DFT results

Formula & Space group & System & measured & Method & Remark & Result \\
\hline
HfNb3Si2C6 & P3m1 & on the lattice of HfTi3Si2C6 & - & r2SCAN & - & density of states within about 0.4 eV of the Fermi energy 0.346 states/eV per atom \\
GdCoPbSi2 & Aem2 & - & - & PBEsol & - & cell length a 6.287 Å; b-axis lattice constant 6.090 Å; unit-cell parameter c 9.685 Å; ρ 8.591 g/cm^3; avg. NN distance r_NN 2.406 Å; shortest Gd–neighbor distance in the first coordination shell 2.889 Å \\
UIr2Ge2 & I4/mmm & +3% (001) biaxial strain & - & CHGNet 0.3.0 (machine-learned potential) & not the ground state & total energy per atom referenced to zero strain 5.386 meV per atom; ⟨σ_∥⟩ (tension positive) 1.073 GPa \\
V7Rh & Im-3m & - & - & PBEsol & - & wavenumber of the lowest-lying optical phonon at the Brillouin zone centre (negative if imaginary) 159.8 1/cm \\
Ta2Nb4FeIr & Pm & - & - & HSE06 & - & density of states within about 0.2 eV of the Fermi energy 0.372 states/eV per atom \\
BeTe & F-43m & under uniaxial strain of -1.2% in the [110] direction & unstrained BeTe (zincblende, F-43m): density = 5.09 g/cm³ (calculated density) & HSE06 & - & ρ 5.123 g/cm^3; avg. NN distance r_NN 2.427 Å; shortest Be–neighbor distance in the first coordination shell 2.427 Å; d_max from Be to its first coordination shell 2.437 Å; average Poisson strain 0.236 % \\
Cr2Ni2C & R-3m & cell parameters taken from Cr2Rh2C & - & vdW-DF2 & - & total magnetic moment per atom 0.31 μB/atom \\
V3W2 & R-3m & - & - & r2SCAN & - & density of states within about 0.2 eV of the Fermi energy 1.053 states/eV per atom \\
cubic SrTiO3 & - & - & - & SevenNet-l3i5+D3(BJ) (machine-learned potential) & - & total-energy difference E − E_P4mm 0.08 meV per atom \\
Sn4AtI7 & Cm & - & - & r²SCAN+rVV10 & - & ρ 5.314 g/cm^3; avg. NN distance r_NN 3.188 Å; cell length a 29.34 Å; b-axis lattice constant 4.478 Å; unit-cell parameter c 7.757 Å; β angle of the conventional unit cell 105.3 degrees \\
Fe6ZnGe & P4/mmm & - & - & GAM & - & ΔE_f -0.07 eV per atom \\
WMo2Ni2 & I4mm & - & - & r2SCAN & - & ρ 12.01 g/cm^3; avg. NN distance r_NN 2.560 Å; cell length a 3.128 Å; unit-cell parameter c 13.94 Å; average Ni-site bond length (14 nearest neighbors) 2.735 Å \\
Co8Sn & I4/mmm & without spin polarization & - & PBEsol & - & density of states within about 0.4 eV of the Fermi energy 2.244 states/eV per atom; total energy with respect to the ferromagnetically initialised solution 156.7 meV per Co atom \\
CsRbCu2F6 & I422 & pressure: 6 GPa & - & r²SCAN+SOC & - & mean atomic volume 13.5 Å^3/atom \\
PbHgSeTe & Pmm2 & - & - & PBEsol & - & wavenumber of the lowest-lying optical phonon at the Brillouin zone centre (negative if imaginary) 11.40 1/cm \\
Mg2Mn2S3Se & C2/m & - & - & revPBE0 & - & maximum local spin moment 4.443 μ_B \\